| Formula | Case | Theory | Remark | Result |
|---|---|---|---|---|
| two-atom system of uncharged He and Tl in free space | lowest state found, V(r)/(Z_1Z_2e²/4πε_0r) | scalar-relativistic r²SCAN | not checked against measurements | screening function at r = 0.1 Å 0.422; screening function at r = 0.125 Å 0.359; screening function at r = 0.15 Å 0.306; screening function at r = 0.2 Å 0.227; screening function at r = 0.25 Å 0.175; screening function at r = 0.3 Å 0.140 |
| two-atom system of uncharged Pt and Bi in free space | lowest state found, V(r)/(Z_1Z_2e²/4πε_0r) | scalar-relativistic r²SCAN | not checked against measurements; lacks spin-orbit coupling, which matters here | screening function at r = 1.2 Å 0.00212; screening function at r = 1.3 Å 0.00149; screening function at r = 1.4 Å 0.00103; screening function at r = 1.5 Å 0.000696; screening function at r = 1.6 Å 0.000450; screening function at r = 1.8 Å 0.000152 |
| two-atom system of uncharged K and Pt in free space | lowest state found, V(r)/(Z_1Z_2e²/4πε_0r) | scalar-relativistic r²SCAN | not checked against measurements; lacks spin-orbit coupling, which matters here | screening function at r = 1.6 Å 0.000530; screening function at r = 1.8 Å 0.000106; screening function at r = 2 Å -8.67e-05; screening function at r = 2.2 Å -0.000177 |
| an isolated pair of neutral As and Ba atoms | lowest electronic state found, the interaction energy over the bare nuclei's repulsion | scalar-relativistic r²SCAN | not checked against measurements | screening function at r = 0.3 Å 0.121; screening function at r = 0.35 Å 0.0957; screening function at r = 0.4 Å 0.0757; screening function at r = 0.45 Å 0.0599; screening function at r = 0.5 Å 0.0485; screening function at r = 0.6 Å 0.0332 |